Computed values

1. Cs2NaCrO4 in P21: HSE highest Cr on-site moment magnitude within atom-centered spheres 0.78 Bohr magnetons
2. MgMnV2O6 in Cm: HSE highest Mn on-site moment magnitude within atom-centered spheres 4.00 Bohr magnetons, highest V on-site moment magnitude within atom-centered spheres 0.76 Bohr magnetons
3. Co2(OH)3Br in C2/m: HSE highest Co on-site moment magnitude within atom-centered spheres 2.66 Bohr magnetons
4. SnV2(P2O7)2 in P1: HSE highest V on-site moment magnitude within atom-centered spheres 1.54 Bohr magnetons
5. Li4TaVO6 in C2: HSE highest V on-site moment magnitude within atom-centered spheres 1.50 Bohr magnetons
6. Ag7AlF12 in P-1: HSE highest Ag on-site moment magnitude within atom-centered spheres 0.54 Bohr magnetons, highest F on-site moment magnitude within atom-centered spheres 0.10 Bohr magnetons
7. Sr3Mn2UO9 in P-3m1: HSE highest Mn on-site moment magnitude within atom-centered spheres 3.50 Bohr magnetons, highest U on-site moment magnitude within atom-centered spheres 0.15 Bohr magnetons
8. CsYFeCl6 in C2: HSE highest Fe on-site moment magnitude within atom-centered spheres 3.63 Bohr magnetons
9. Na3Ni2OsO6 in C2/m: HSE highest Ni on-site moment magnitude within atom-centered spheres 1.68 Bohr magnetons, highest Os on-site moment magnitude within atom-centered spheres 1.51 Bohr magnetons
10. CsCeTa2O7 in P4/mmm: HSE highest Ce on-site moment magnitude within atom-centered spheres 0.96 Bohr magnetons
11. CaMn2O4 in P2_1/m: HSE highest Mn on-site moment magnitude within atom-centered spheres 3.30 Bohr magnetons [experimental value: CaMn2O4 (orthorhombic, Pbcm): ordered moment 3.6 μB (for Mn, 4.2 K)]
12. Ca2NiRhO6 in P2_1/c: HSE highest Ni on-site moment magnitude within atom-centered spheres 1.63 Bohr magnetons, highest Rh on-site moment magnitude within atom-centered spheres 1.28 Bohr magnetons, highest O on-site moment magnitude within atom-centered spheres 0.23 Bohr magnetons
13. RbK2CrF8 in P2/m: HSE highest Cr on-site moment magnitude within atom-centered spheres 1.63 Bohr magnetons, highest F on-site moment magnitude within atom-centered spheres 0.48 Bohr magnetons
14. TlNi(BO3)2 in R-3: HSE highest Ni on-site moment magnitude within atom-centered spheres 0.96 Bohr magnetons
15. Sr3Fe2RhO9 in P4/mmm: HSE highest Fe on-site moment magnitude within atom-centered spheres 3.60 Bohr magnetons, highest Rh on-site moment magnitude within atom-centered spheres 0.78 Bohr magnetons, highest O on-site moment magnitude within atom-centered spheres 0.23 Bohr magnetons
16. Sr2CoRhO5 in Cmc2_1: HSE highest Co on-site moment magnitude within atom-centered spheres 2.80 Bohr magnetons, highest O on-site moment magnitude within atom-centered spheres 0.32 Bohr magnetons
17. V2CSe2 in R-3m: HSE highest V on-site moment magnitude within atom-centered spheres 0.53 Bohr magnetons
18. NiCo4S8 in F-43m: HSE highest Ni on-site moment magnitude within atom-centered spheres 1.30 Bohr magnetons, highest S on-site moment magnitude within atom-centered spheres 0.12 Bohr magnetons
19. RbCeF4 in Pnma: HSE highest Ce on-site moment magnitude within atom-centered spheres 0.94 Bohr magnetons
20. Ba2Mn(OH)6 in P2_1/c: HSE highest Mn on-site moment magnitude within atom-centered spheres 4.23 Bohr magnetons
21. TlFe2Cl8 in C2/m: HSE highest Fe on-site moment magnitude within atom-centered spheres 3.87 Bohr magnetons, highest Tl on-site moment magnitude within atom-centered spheres 0.25 Bohr magnetons, highest Cl on-site moment magnitude within atom-centered spheres 0.17 Bohr magnetons
22. SrMnCl5 in C2/c: HSE highest Mn on-site moment magnitude within atom-centered spheres 3.71 Bohr magnetons
23. AcCrMoO6 in P312: HSE highest Cr on-site moment magnitude within atom-centered spheres 2.44 Bohr magnetons
24. Na2Mn2CrO6 in C2: HSE highest Mn on-site moment magnitude within atom-centered spheres 3.33 Bohr magnetons, highest Cr on-site moment magnitude within atom-centered spheres 2.44 Bohr magnetons
25. FeSbO2Cl in P1: HSE highest Fe on-site moment magnitude within atom-centered spheres 3.45 Bohr magnetons
26. Na2YMoF8 in P2/m: HSE highest Mo on-site moment magnitude within atom-centered spheres 1.74 Bohr magnetons
27. Ra2CrUO6 in Fm-3m: HSE highest Cr on-site moment magnitude within atom-centered spheres 2.52 Bohr magnetons, highest U on-site moment magnitude within atom-centered spheres 0.87 Bohr magnetons
28. YbCuW2O8 in P2/c: HSE highest Yb on-site moment magnitude within atom-centered spheres 0.98 Bohr magnetons
29. Mn2(SO3)(OH)2 in Pnma: HSE highest Mn on-site moment magnitude within atom-centered spheres 4.26 Bohr magnetons
30. Pd3VSe4 in P-43m: HSE highest V on-site moment magnitude within atom-centered spheres 0.45 Bohr magnetons, highest Pd on-site moment magnitude within atom-centered spheres 0.26 Bohr magnetons
31. LiTlInF6 in P312: HSE highest Tl on-site moment magnitude within atom-centered spheres 0.27 Bohr magnetons
32. Cs2UBr6 in Fm-3m: HSE highest U on-site moment magnitude within atom-centered spheres 1.94 Bohr magnetons